{"formula": "freestanding (011)-oriented monoclinic HfO₂ (P21/c) thin film with a thickness of 8 cation layers", "case": "peroxo groups on both surfaces from 3 additional O per 37 Å² on each", "xc": "r²SCAN+rVV10", "remark": "not checked against measurements", "effective coordination number in cation layer 1 (counted from the surface, mean of both faces)": 7.3, "effective coordination number in cation layer 2 (counted from the surface, mean of both faces)": 6.8, "effective coordination number in cation layer 3 (counted from the surface, mean of both faces)": 6.8, "effective coordination number in cation layer 4 (counted from the surface, mean of both faces)": 6.8}